According to RPBE on r2SCAN geometries, Y substituting for Zr in amorphous Ru50Zr50 (averaged over sites) (remark: not checked against measurements; a learned potential made the glass; only 1 site gave a value; sites were chosen for an easy hop of the host's atom) has a binding energy to a neighbouring Zr vacancy (positive if they attract) of 0.31 eV.
At the PBEsol level, the band of the Si-O stretch of O bonded to Hf and Si (mixed with the umbrella of SiH3 bonded to O; antisymmetric Hf-O stretch of O bonded to Hf and Si; the lower in wavenumber of 2 such; one mode per cell) at the reacting site after the step Hf-O-H* + SiH3(NiPr2) → Hf-O-SiH3* + HNiPr2 (earlier: HfCl4 binds at O-H and loses Cl as HCl, then H2O replaces the grafted group's Cl with OH, releasing HCl (three times)) on α-cristobalite SiO2(101) slab bearing 4.9 single silanols (≡Si-OH) per square nanometer of surface (A_cell = 1.6 nm²) (remark: not checked against measurements; the product may have lower forms) shows an infrared intensity (per cell, field normal to the surface) of 490 km/mol.
According to LDA, AgAlP2S6 (monolayer, CuInP2S6-type) (P↑, relaxed from a polar initial configuration) (remark: the same calculation in r2SCAN+rVV10 missed its lab check; it has no polar well) has a height of the mobile cation above the layer's middle of 0.001 Å.
According to PBEsol, S on O's site in alpha-Ga2O3 (R-3c) (neutral) has a distance from S to Ga (the 2 nearest Ga) of 2.17 Å, a stretching force constant between S and Ga (the 2 nearest Ga) of 11.8 eV/Å², a distance from S to Ga (the 3rd to 4th nearest Ga) of 2.26 Å and a stretching force constant between S and Ga (the 3rd to 4th nearest Ga) of 7.7 eV/Å².
At the HSE06 level, a Ga–O defect pair (Ga_Si–O_i) in 4H-silicon carbide (4H polytype, charge 0, spin 1/2, on the quasi-cubic site of Si, about Cs symmetry, nucleus: O with 1 C at 1.35 Å, 1 Si at 1.65 Å and 1 Ga at 2.01 Å, part of the defect, 1.35 Å from the atom with the most spin) shows an isotropic ¹⁷O hyperfine coupling a of -28.5 MHz, an axial ¹⁷O hyperfine coupling b (A∥ = a + 2b) of -17.6 MHz, a quadrupole coupling eQVzz/h of ¹⁷O of 8.16 MHz, a field-gradient asymmetry η of 0.76, a net spin on the atom (in its Voronoi cell) of 0.096 electrons and a net s spin on the atom (in its PAW sphere) of 0.003 electrons.
According to HSE06, Co substituting for Ga (CoGa) in gallium nitride (charge +1, spin 5/2, about C3v symmetry, nucleus: Ga with 4 N at 1.94 to 1.96 Å, 5.2 Å from the atom with the most spin) (remark: the isotropic part lacks core polarization) has a principal ⁶⁹Ga hyperfine value (smallest in size) of -1.58 MHz, a principal ⁶⁹Ga hyperfine value (middle in size) of -1.61 MHz and a principal ⁶⁹Ga hyperfine value (largest in size) of -1.61 MHz.
According to HSE06, H interstitial in amorphous In-Ga-Sn-O (In:Ga:Sn = 1:1:1) (averaged over sites) (remark: a learned potential made the glass; not checked against measurements; leaves out levels buried in the valence band, so may be too shallow; some of its traps are shallow in r2SCAN, and may ionise in a larger cell) has a filled Kohn-Sham defect level relative to the conduction band minimum (charge -1, as a hydroxyl beside two trapped electrons) of -0.89 eV.
According to PBEsol on rescaled r2SCAN geometries, O bound to the Si vacancy in zirconium disilicide (No. 63) (most stable of the nonequivalent Si vacancy sites, O with 1 Si and 2 Zr neighbors, including vacancy formation, O and Si chemical potentials set by O2 gas and pure Si) (remark: not checked against measurements) has a solution energy (without zero-point energy) of -1.13 eV and a solution energy (with zero-point energy from r2SCAN) of -1.10 eV.
At the r2SCAN+rVV10 level, Y single atom + V_Se(top) + V_Se(bottom), nearest pair, in free-standing 1T-HfSe2 monolayer (remark: this method missed its lab check; the empty opening is metastable) shows a binding energy (at its deepest site, against the free atom, positive if bound) of 4.51 eV, an energy relative to bulk Y (at its deepest site) of -0.17 eV and an energy relative to an adatom on the pristine sheet (at its deepest site) of -0.32 eV.
At the r2SCAN+rVV10 level, a shorted capacitor of polar (Pca21) Hf0.5Zr0.5O2 (111) between Ir(111) electrodes (6 cation planes thick, ordered alloy, fcc Ir strained to fit the film, abrupt single-domain model, polarization counted from cubic fluorite, with 1 O removed for each outermost cation at its top interface, polarized away from the top interface) (remark: not checked against measurements; includes any change in the interface's reconstruction) shows an energy change from the stoichiometric interface (relative to O2 at 0 K, uncorrected) of 3.49 eV per O removed.
At the HSE06 level, As on Si's site next to S on Si's site in diamond cubic Si (Fd-3m) (charge 0, spin 1/2, about Cs symmetry, nucleus: Si with 4 Si at 2.36 to 2.37 Å, 5.88 Å from the atom with the most spin, mean of 2 alike) (remark: the cell is far too small for this state; the isotropic part lacks core polarization) shows an isotropic ²⁹Si hyperfine coupling a of -20.3 MHz and an axial ²⁹Si hyperfine coupling b (A∥ = a + 2b) of -0.48 MHz.
At the r²SCAN level, O_As at the Ga core of the vacancy-type Frank partial in gallium arsenide (No. 216) (1/3⟨111⟩ partial dislocation, line along ⟨110⟩, fault in the (111) plane, core configuration of lowest energy found, periodic images of the defect 16.0 Å apart along the line) (remark: this method missed its lab check in Si; includes the potential of a charged line, which depends on the cell) shows a binding energy to the dislocation (positive if they attract, charge +1) of 0.94 eV and a binding energy to the dislocation (positive if they attract, charge -1) of 1.43 eV.